Q: What does r²SCAN give for orthorhombic ScMg2Zr4 [#65]?
A: The net magnetic moment is 0.2 μB/atom.

Q: What does r²SCAN give for hexagonal LaCo4Ga [#191]?
A: The net magnetic moment is 0.0 μB/atom.

Q: What does r²SCAN give for monoclinic ScZrNi [#8]?
A: The net magnetic moment is 0.2 μB/atom.

Task: estimate the r²SCAN result for monoclinic Li3Pb2US6 [#12].
Answer: net magnetic moment 0.0 μB/atom

Task: estimate the r²SCAN result for CrPd5Bi [P4/mmm].
Answer: net magnetic moment 0.0 μB/atom

Q: What does r²SCAN give for orthorhombic RhPd14Cu [#38]?
A: The net magnetic moment is 0.4 μB/atom.

Q: What does r²SCAN give for TiFeIr2 [P4/mmm]?
A: The net magnetic moment is 0.0 μB/atom.

Q: What does r²SCAN give for MgNi [Fd-3m]?
A: The net magnetic moment is 0.0 μB/atom.